compound, space group, method, ⟨ε_2^inter⟩ (800–2500 nm)
DyScSb, P4/nmm, r²SCAN+rVV10, 18